Compound; Space group; System; Method; Result; measured
In₂Ga₄S₉; P4̄n2; -; r²SCAN+rVV10; compression modulus 34 GPa; -
spinel manganese gallate; -; (100) surface; r²SCAN+U; surface energy per unit area 1.3 J/m^2; -
BeMoO₄ (beryllium molybdate); I4̄; -; r²SCAN+rVV10; V/N 17 Å3/atom; -
Bi₂NiPd₄Te₄; P3m1; (0001) surface; RPBE; "RPBE-calculated oxygen adsorption energy ΔE_O* 1.66 eV; RPBE E_ad(OH) 1.02 eV; RPBE adsorption energy difference ΔE_O − ΔE_OH 0.64 eV"; -
CoCu₂In₃; Cmmm; (001) surface, sites: 2; RPA, on RPBE's structures; ΔE_ads of CO at the RPA level -1.43 eV; -
Sr4PtTi3O12; P4/mnc; Na on Sr's site; r²SCAN, against HSE06's band edges; "donor depth below E_c 2.96 eV; E_A − E_V of the dopant 0.46 eV; depth of the deepest CTL from the closest band edge 0.46 eV"; -
LaTaO₄ (lanthanum tantalate); Pbca; (001) surface; r²SCAN; surface energy per unit area 0.9 J/m^2; -
KMnZnAs₂; I4̄m2; -; r²SCAN; compression modulus 32 GPa; -
Cs2Ba4Hf3Ta2O16; I4/mmm; -; HSE06; calculated bandgap energy 3.5 eV; -
AlCrS₃; Cmc2₁; -; r²SCAN+rVV10; E_exf 18.7 meV/Å^2; -
LiNb₂S₄; C2/m; -; r²SCAN+rVV10; formation energy -1.3 eV atom⁻¹; -
NbSb₂ (niobium diantimonide); C2/m; -; PBEsol; "theoretical density 8.40 g/cm³; electronic DOS g(E_F) 0.15 per eV per atom"; density 8.22 g/cm³ (monoclinic)
MgGe₂Te₃; P3̄m1; -; r²SCAN+rVV10; compression modulus 54 GPa; -
CuIr₂O₆; P321; (213̄1) surface; r²SCAN; surface energy per unit area 1.6 J/m^2; -
Al₂Ge₃O₉; P321; carriers: electrons; HSE06 with spin-orbit coupling where it matters, at 300 K; conduction-band DOS effective mass from HSE06 0.48 m₀; -
C (carbon); Immm; N substitutional; r²SCAN+rVV10, against HSE06's band edges; "depth of the deepest CTL from the closest band edge 0.57 eV; dopant donor ionization energy E_C − E_D 0.57 eV"; -